Computed values

| compound | system | theory | remark | result |
|---|---|---|---|---|
| a-SiO2 (4.1 Si-CH3/nm²) | etch step (*O)2Si(CH3)2 + HF(g) + HF(g) → (*O)SiF(CH3)2 + *OH + HF(g) (HF breaking the Si-O back bond, with a second HF as the proton's relay), Si center, neighbors before reaction O (1.64 Å), O (1.65 Å), C (1.84 Å) and C (1.85 Å), scission of the 1.65 Å bond, 1.45 nm² cell | transition-state theory on HSE06-D3(BJ)//r2SCAN+rVV10 with a ωB97M-V cluster correction | r2SCAN+rVV10 missed its lab check on barriers; may include the release of crowding strain; one patch of a glass that a learned potential made; one site of one small amorphous model | base-10 logarithm of the first-order rate constant in s⁻¹ for reaction of the adsorbed reactant at 25 °C -6.6; base-10 logarithm of the first-order rate constant in s⁻¹ for reaction of the adsorbed reactant at 250 °C 1.0; base-10 logarithm of the first-order rate constant in s⁻¹ for reaction of the adsorbed reactant at 600 °C 5.1 |
| H-covered Si(110) with one adatom bound to each topmost Si | etch step (*Si)(*SiH)2SiH + HF(g) + H2O(g) → (*Si)(*SiH)2SiF + H2(g) + H2O(g) (HF replacing H, with H2O as the proton's relay), cell area 1.25 nm² | transition-state theory on RPBE//r2SCAN+rVV10 | r2SCAN+rVV10 missed its lab check on barriers | base-10 logarithm of the first-order rate constant in s⁻¹ for reaction of the adsorbed reactant at 25 °C -13.7 |
| otherwise chlorine-covered, 2×1-reconstructed (001) surface of silicon | reaction CH3* + H* → CH4(g) (recombinative desorption) at the two atoms of one dimer (Si-CH3 and Ge-H), cell area 2.36 nm² | transition-state theory on HSE06-D3(BJ)//r2SCAN+rVV10 with a ωB97M-V cluster correction | r2SCAN+rVV10 missed its lab check on barriers; a higher saddle may lie on the way; other bonds change too; the surface rearranged as it relaxed | log10 of the barrier-crossing rate constant (k in s⁻¹) at 400 °C -6.3; log10 of the barrier-crossing rate constant (k in s⁻¹) at 600 °C -1.7; log10 of the barrier-crossing rate constant (k in s⁻¹) at 800 °C 1.1; log10 of the barrier-crossing rate constant (k in s⁻¹) at 1000 °C 3.1 |